First-principles data

Task: estimate the PET-OMAD-S (machine-learned potential) result for ordered Sb$_{2}$Se$_{1.5}$Te$_{1.5}$ in P$\bar{1}$, No. 2.
Answer: Voigt–Reuss–Hill shear modulus 16.33 GPa, modulus of elasticity (Hill average) 41.82 GPa, polycrystalline Poisson's ratio ν (Hill average) 0.281, longitudinal acoustic velocity (polycrystalline average) 2.901 km/s, polycrystalline transverse sound velocity 1.602 km/s and θ$_{D}$ from elastic constants 173.2 K

Q: What does TPSS give for a sheet of 4H-SnS2 in P63mc (3 layers)?
A: The ionisation energy is 6.7 eV.
Experiment gives SnS2 (P-3m1) an ionisation energy of 6.44 eV (single crystal, 300 K, slight surface contamination, possible band bending, XPS).